Al/Ni-terminated NiAl(110) with adsorbed CH2CCHCCH by optB88-vdW//rev-vdW-DF2 (remark: the same calculation in rev-vdW-DF2 missed its lab check on binding energies) -> free energy of adsorption with harmonic vibrational contributions at 200 °C and 10 Pa -1.25 eV, free energy of adsorption with harmonic vibrational contributions at 300 °C and 10 Pa -0.93 eV, free energy of adsorption with harmonic vibrational contributions at 400 °C and 10 Pa -0.61 eV
adsorbed cyclo[CH2CH2CH2CH2CH2CH2] on the Ru/Si-terminated CsCl-type RuSi(110) surface by r2SCAN+rVV10//rev-vdW-DF2 (remark: the same calculation in rev-vdW-DF2 missed its lab check on binding energies) -> free energy of adsorption with harmonic vibrational contributions at 200 °C and 10 Pa 0.46 eV, free energy of adsorption with harmonic vibrational contributions at 300 °C and 10 Pa 0.69 eV, free energy of adsorption with harmonic vibrational contributions at 400 °C and 10 Pa 0.92 eV
CH4/Cu(111) adsorption system by rev-vdW-DF2 (remark: this method missed its lab check on binding energies) -> free energy of adsorption with harmonic vibrational contributions at 200 °C and 10 Pa 0.68 eV, free energy of adsorption with harmonic vibrational contributions at 300 °C and 10 Pa 0.83 eV, free energy of adsorption with harmonic vibrational contributions at 400 °C and 10 Pa 0.98 eV
N/Ti-terminated TiN(100) with adsorbed TiCl4 by RPBE//rev-vdW-DF2 (remark: the same calculation in rev-vdW-DF2 missed its lab check on binding energies) -> free energy of adsorption with harmonic vibrational contributions at 200 °C and 10 Pa -0.65 eV, free energy of adsorption with harmonic vibrational contributions at 300 °C and 10 Pa -0.36 eV, free energy of adsorption with harmonic vibrational contributions at 400 °C and 10 Pa -0.08 eV
cyclo[CH(SiH3)CHCHCHCH] ring on Ni-terminated Ni2Si(100), δ phase, axes ordered b < a < c by optB88-vdW//rev-vdW-DF2 (remark: the same calculation in rev-vdW-DF2 missed its lab check on binding energies) -> free energy of adsorption with harmonic vibrational contributions at 200 °C and 10 Pa -1.38 eV, free energy of adsorption with harmonic vibrational contributions at 300 °C and 10 Pa -1.07 eV, free energy of adsorption with harmonic vibrational contributions at 400 °C and 10 Pa -0.76 eV
SiH3Br on Si-terminated tetragonal MoSi2(112) by rev-vdW-DF2 (remark: this method missed its lab check on binding energies) -> free energy of adsorption with harmonic vibrational contributions at 200 °C and 10 Pa 0.73 eV, free energy of adsorption with harmonic vibrational contributions at 300 °C and 10 Pa 0.95 eV, free energy of adsorption with harmonic vibrational contributions at 400 °C and 10 Pa 1.16 eV
Co/Si-terminated CoSi(100) with adsorbed SiCl3F by optB88-vdW//rev-vdW-DF2 (remark: the same calculation in rev-vdW-DF2 missed its lab check on binding energies) -> free energy of adsorption with harmonic vibrational contributions at 200 °C and 10 Pa 0.57 eV, free energy of adsorption with harmonic vibrational contributions at 300 °C and 10 Pa 0.82 eV, free energy of adsorption with harmonic vibrational contributions at 400 °C and 10 Pa 1.06 eV
SiI4 adsorbed on Si-terminated ZrSi2(021) (axes c < a < b) by optB88-vdW//rev-vdW-DF2 (remark: the same calculation in rev-vdW-DF2 missed its lab check on binding energies; some starts fell apart, so it may be short-lived) -> free energy of adsorption with harmonic vibrational contributions at 200 °C and 10 Pa -0.32 eV, free energy of adsorption with harmonic vibrational contributions at 300 °C and 10 Pa -0.05 eV, free energy of adsorption with harmonic vibrational contributions at 400 °C and 10 Pa 0.21 eV
surface-bound CH3F on silicon-terminated C54-TiSi2(111) by r2SCAN+rVV10//rev-vdW-DF2 (remark: the same calculation in rev-vdW-DF2 missed its lab check on binding energies) -> free energy of adsorption with harmonic vibrational contributions at 200 °C and 10 Pa 0.76 eV, free energy of adsorption with harmonic vibrational contributions at 300 °C and 10 Pa 0.94 eV, free energy of adsorption with harmonic vibrational contributions at 400 °C and 10 Pa 1.12 eV
Al(N(CH3)2)3 adsorbed on Al/Ir-terminated IrAl(110) by RPBE//rev-vdW-DF2 (remark: the same calculation in rev-vdW-DF2 missed its lab check on binding energies) -> free energy of adsorption with harmonic vibrational contributions at 200 °C and 10 Pa 0.42 eV, free energy of adsorption with harmonic vibrational contributions at 300 °C and 10 Pa 0.73 eV, free energy of adsorption with harmonic vibrational contributions at 400 °C and 10 Pa 1.03 eV
MoOBr3 on Mo/N-terminated β-Mo2N(001) by r2SCAN+rVV10//rev-vdW-DF2 (remark: the same calculation in rev-vdW-DF2 missed its lab check on binding energies) -> free energy of adsorption with harmonic vibrational contributions at 200 °C and 10 Pa -4.52 eV, free energy of adsorption with harmonic vibrational contributions at 300 °C and 10 Pa -4.20 eV, free energy of adsorption with harmonic vibrational contributions at 400 °C and 10 Pa -3.89 eV
SiF2 on Si-terminated RhSi(011) (MnP prototype, axes b < a < c) by r2SCAN+rVV10//rev-vdW-DF2 (remark: the same calculation in rev-vdW-DF2 missed its lab check on binding energies) -> free energy of adsorption with harmonic vibrational contributions at 200 °C and 10 Pa -1.63 eV, free energy of adsorption with harmonic vibrational contributions at 300 °C and 10 Pa -1.37 eV, free energy of adsorption with harmonic vibrational contributions at 400 °C and 10 Pa -1.12 eV